amorphous In-Ga oxide (In:Ga = 3:1), O atom (neighbours Ga at 1.87 Å (which has 4 O), Ga at 1.92 Å (4 O), In at 2.33 Å (6 O), In at 2.34 Å (5 O); 2.58 Å from the defect) at an O vacancy (charge +2; the missing O was bonded to 2 In and 2 Ga; nearest metals Ga at 2.2 Å, Ga at 2.3 Å, In at 2.3 Å, In at 2.4 Å and Ga at 3.6 Å), 1 eV broadening, energy scale calibrated to ZnO's measured peak by r2SCAN with a full core hole (remark: such values missed their lab check; a learned potential made the glass) -> O K-edge absorption onset at a cross section of 0.25 Mb 532.42 eV, center of gravity of the O K-edge absorption from 528 to 548 eV 538.69 eV, energy position of peak 1 of 3 in the O K-edge X-ray absorption near-edge structure 533.9 eV, absorption peak position E_peak at the O K edge (peak 2 of 3) 539.4 eV, hν at O K-edge XAS peak 3 of 3 547.1 eV